{"compound": "NiTi2", "space_group": "Fm-3m", "method": "RPBE", "lowest optical phonon at the zone centre (negative if imaginary) [cm⁻¹]": 215.6}